Crystal  System  Method  Remark  Bader effective charge of the Ga being attacked [e]  net Bader charge on the departing O [e]  Atoms-in-molecules (AIM) net charge of the molecule's nitrogen [e]  net Bader charge on the transferring H [e]
amorphous phase of Ga$_2$O$_3$  reaction Ga-O + NH3 → Ga-NH2 + H-O of one molecule with one Ga-O bond, transition state of the reaction at one 1.78 Å bond chosen for a low-energy saddle point, where the Ga under attack has 4 O neighbours and the leaving O has 2 Ga, its other bond lying at 140° to this one  r2SCAN+rVV10  a learned potential made the glass; other bonds change too; the attacked bond doesn't fully break  1.95  -1.31  -1.42  0.58